Simulation summary

At the r²SCAN+rVV10 level, the W_4 cluster on α-cristobalite SiO2(101) (2.4 OSiMe3/nm², 2.4 OH/nm²) (most stable isomer not lying flat on the surface) (remark: may include a change of the surface itself; an atom lies within the surface) shows a minimum intra-cluster W-W bond length of 2.28 Å, a distance to the nearest surface H atom of 2.23 Å, a net Bader charge of the cluster of 0.31 e, a μ_spin(cluster), Hirshfeld of 0.2 μB and an adhesion energy relative to the free cluster frozen in its supported geometry (positive = bound) of 2.37 eV.